Computed values

Calculations on S substituting for Al at the Σ5 (210)[001] symmetric tilt grain boundary in CsCl-type NiAl (one solute atom per 0.73 nm²) with DFT-r2SCAN (remark: not checked against measurements) yield a lowest segregation energy, referenced to a substitutional site in bulk NiAl (negative values favour segregation) of -1.90 eV.